First-principles data

We ran DFT (PBEsol) on neutral antisite As on the B sublattice (site 2 of 4) in As₃B₄Ga₂Sb₃ (space group P3m1, No. 156) (36-atom host supercell, chemical potentials taken from the elemental phases) and found that its energy of formation is 1.79 eV. When a neutral O vacancy (next to 2 Ga and 1 Sb) in MnGa2SbO8 (space group Cmmm) (24-atom cell, from the pure elements) is calculated with HSE06 hybrid DFT (remark: doubtful: it includes the strain energy of another functional's geometry), the energy of formation is -0.81 eV. We ran r²SCAN+rVV10 on neutral antisite Ni on the Se sublattice (next to 4 Co) in Co₅NiSe₈ (space group I4̄m2, No. 119) (28-atom host supercell, chemical potentials taken from the elemental phases) (remark: doubtful: it includes the strain energy of another functional's geometry) and found that its energy of formation is 2.56 eV. We ran PET-MAD-S 1.6 (machine-learned potential) on neutral antisite Au on the Sn sublattice (next to 4 Au, 3 Sb and 3 Sn) in Au₂InSbSn₂ (space group R3m, No. 160) (24-atom host supercell, chemical potentials taken from the elemental phases) (remark: doubtful: it relaxed to a cell whose proportions differ from the given one's by over 8%) and found that its energy of formation is 0.00 eV. We ran r2SCAN meta-GGA on a neutral B interstitial in Sc2TiNi9 (space group P4/mmm) (48-atom cell, from the pure elements) and found that its energy of formation is -2.23 eV. When a neutral In interstitial in InCoSb (space group F-43m) (24-atom cell, from the pure elements) is calculated with PET-OMat-S (machine-learned potential), the energy of formation is 2.65 eV. We ran DFT-LDA on a neutral vacancy on the Te sublattice (site 2 of 6) in ordered Cd₀.₅Hg₀.₅Te (space group P3m1, No. 156) (36-atom host supercell, chemical potentials taken from the elemental phases) (remark: doubtful: it includes the strain energy of another functional's geometry) and found that its energy of formation is 3.55 eV. When a neutral vacancy on the Al sublattice (site 3 of 3) in Al₉Ca₂Y (space group R3̄m, No. 166) (48-atom host supercell, chemical potentials taken from the elemental phases) is calculated with DFT (PBEsol) (remark: doubtful), the energy of formation is 1.06 eV. When a neutral interstitial C atom in AgCu₂Mg₃ (space group P4/mmm, No. 123) (24-atom host supercell, chemical potentials taken from the elemental phases) is calculated with PET-OMAD-S (machine-learned potential), the energy of formation is 1.80 eV. When a neutral Li interstitial in LaHCl2 (space group P63/mmc) (32-atom cell, from the pure elements) is calculated with rVV10, the energy of formation is 0.24 eV. We ran r2SCAN meta-GGA on a neutral vacancy on the Ge sublattice in Ca₃Ga₃Ge₂Rh (space group P6̄2m, No. 189) (27-atom host supercell, chemical potentials taken from the elemental phases) and found that its energy of formation is 1.07 eV. We ran r2SCAN meta-GGA on a neutral vacancy on the Sb sublattice (next to 4 Ga) in ordered In₀.₃₇₅Ga₀.₃₇₅Al₀.₂₅Sb (space group Cm, No. 8) (48-atom host supercell, chemical potentials taken from the elemental phases) (remark: doubtful) and found that its energy of formation is 3.30 eV. When a neutral O interstitial in La3CrAlS7 (space group P63) (24-atom cell, from the pure elements) is calculated with r²SCAN+rVV10 (remark: doubtful: the cells may differ in a second way, such as a distortion that only some of them made, so their differences needn't come from the stated change), the energy of formation is -0.98 eV. We ran PET-MAD-S 1.6 (machine-learned potential) on a neutral vacancy on the Pt sublattice in PtRh₂ (space group P3̄m1, No. 164) (27-atom host supercell, Pt-rich regime) and found that its energy of formation is 1.60 eV. When a neutral vacancy on the Se sublattice (next to 1 Cd, 1 Hg and 2 Pb) in Cd₂Hg₂PbSe₅ (space group P1, No. 1) (30-atom host supercell, chemical potentials taken from the elemental phases) is calculated with PET-MAD-S 1.6 (machine-learned potential), the energy of formation is 1.27 eV. When a neutral vacancy on the N sublattice (next to 4 B) in AlBN₂ (space group P4̄m2, No. 115) (32-atom host supercell, chemical potentials taken from the elemental phases) is calculated with MS1 (remark: doubtful: it includes the strain energy of another functional's geometry), the energy of formation is 6.52 eV.